We ran r2SCAN on Al$_2$As$_2$GaIn$_3$Sb$_4$ in No. 1 and found that its crystal density is 5.130 g/cc, its average nearest-neighbor distance ⟨d$_{NN}$⟩ is 2.577 Å, its lattice parameter along the a axis is 7.573 Å, its lattice parameter b is 7.588 Å, its lattice constant c is 7.602 Å and its mean bond length at the Ga site for 4-fold coordination is 2.621 Å.

When BaCaCdPBi in Cmc21 is calculated with HSE06, the crystal density is 5.710 g/cc, the average nearest-neighbor distance ⟨d$_{NN}$⟩ is 2.960 Å, the lattice parameter along the a axis is 4.545 Å, the lattice parameter b is 18.71 Å, the lattice constant c is 7.248 Å and the mean bond length at the P site for 8-fold coordination is 3.080 Å.

We ran r2SCAN on InAl5As6 in Pm and found that its crystal density is 4.082 g/cc, its average nearest-neighbor distance ⟨d$_{NN}$⟩ is 2.464 Å, its lattice parameter along the a axis is 7.035 Å, its lattice parameter b is 4.063 Å, its lattice constant c is 9.950 Å and its conventional-cell β is 90.01 °.

When SrAg2Al2 in P4/nmm is calculated with r2SCAN, the crystal density is 5.394 g/cc, the average nearest-neighbor distance ⟨d$_{NN}$⟩ is 2.799 Å and the mean bond length at the Sr site for 16-fold coordination is 3.488 Å.

When Co$_4$CuFePd$_3$Pt$_3$ in No. 6 is calculated with r2SCAN, the crystal density is 12.95 g/cc, the average nearest-neighbor distance ⟨d$_{NN}$⟩ is 2.625 Å, the lattice constant c is 10.88 Å, the conventional-cell β is 90.03 °, the mean bond length at the Pt site for 12-fold coordination is 2.667 Å and the mean bond length at the Pd site for 12-fold coordination is 2.678 Å.

When HfNi$_4$Ti$_5$Zn$_2$ in No. 139 is calculated with r2SCAN, the crystal density is 7.529 g/cc, the average nearest-neighbor distance ⟨d$_{NN}$⟩ is 2.582 Å, the lattice parameter along the a axis is 4.289 Å, the lattice constant c is 18.78 Å, the mean bond length at the Ti site for 14-fold coordination is 2.823 Å and the mean bond length at the Hf site for 14-fold coordination is 2.884 Å.

We ran PBEsol on Cd$_2$Hg$_2$S$_7$SeZn$_4$ in No. 6 and found that its crystal density is 5.499 g/cc, its average nearest-neighbor distance ⟨d$_{NN}$⟩ is 2.379 Å, its lattice parameter along the a axis is 6.890 Å, its lattice parameter b is 3.978 Å, its lattice constant c is 13.32 Å and its conventional-cell β is 99.95 °.

We ran r2SCAN on Ni$_2$PdPtSi$_4$ in No. 6 and found that its crystal density is 8.195 g/cc, its average nearest-neighbor distance ⟨d$_{NN}$⟩ is 2.329 Å, its lattice parameter along the a axis is 5.338 Å, its lattice parameter b is 3.445 Å, its lattice constant c is 5.854 Å and its conventional-cell β is 90.40 °.

We ran r2SCAN on ZrNi2Si6 in Immm and found that its crystal density is 4.715 g/cc, its average nearest-neighbor distance ⟨d$_{NN}$⟩ is 2.406 Å and its mean bond length at the Zr site for 8-fold coordination is 2.752 Å.

We ran r2SCAN on In$_2$PdPt in No. 123 and found that its crystal density is 12.56 g/cc, its average nearest-neighbor distance ⟨d$_{NN}$⟩ is 2.836 Å, its mean bond length at the Pd site for 8-fold coordination is 2.836 Å and its mean bond length at the Pt site for 8-fold coordination is 2.836 Å.

We ran PBEsol on Co$_2$Cu$_4$Pt in No. 1 and found that its crystal density is 11.50 g/cc, its average nearest-neighbor distance ⟨d$_{NN}$⟩ is 2.479 Å, its lattice parameter along the a axis is 4.383 Å, its lattice parameter b is 4.427 Å, its lattice constant c is 4.435 Å and its mean bond length at the Pt site for 12-fold coordination is 2.566 Å.

When Al$_2$Mo$_2$Nb$_3$V in No. 5 is calculated with r2SCAN, the crystal density is 7.451 g/cc, the average nearest-neighbor distance ⟨d$_{NN}$⟩ is 2.581 Å, the lattice parameter along the a axis is 7.130 Å, the lattice parameter b is 7.178 Å, the lattice constant c is 5.012 Å and the conventional-cell β is 90.39 °.

We ran r2SCAN on Ge$_3$Ni$_2$SiTiV in No. 12 and found that its crystal density is 7.214 g/cc, its average nearest-neighbor distance ⟨d$_{NN}$⟩ is 2.533 Å, its lattice parameter along the a axis is 6.961 Å, its lattice parameter b is 8.283 Å, its lattice constant c is 5.066 Å and its conventional-cell β is 133.2 °.

When Ba2SrCaTi4O12 in I4mm is calculated with r2SCAN, the crystal density is 5.292 g/cc, the average nearest-neighbor distance ⟨d$_{NN}$⟩ is 2.079 Å, the lattice parameter along the a axis is 5.566 Å, the lattice constant c is 15.91 Å, the mean bond length at the Sr site for 12-fold coordination is 2.759 Å and the mean bond length at the Ca site for 12-fold coordination is 2.752 Å.

When MnNi3Sn8 in P422 is calculated with r2SCAN, the crystal density is 8.400 g/cc, the average nearest-neighbor distance ⟨d$_{NN}$⟩ is 2.748 Å, the lattice parameter along the a axis is 6.480 Å, the lattice constant c is 5.558 Å, the mean bond length at the Ni site for 10-fold coordination is 2.773 Å and the mean bond length at the Mn site for 10-fold coordination is 2.826 Å.

We ran r2SCAN on ordered Hf$_{1.25}$Zr$_{0.75}$S in No. 8 and found that its crystal density is 9.099 g/cc, its average nearest-neighbor distance ⟨d$_{NN}$⟩ is 2.625 Å, its lattice parameter along the a axis is 24.31 Å, its lattice parameter b is 3.399 Å, its lattice constant c is 5.894 Å and its conventional-cell β is 104.0 °.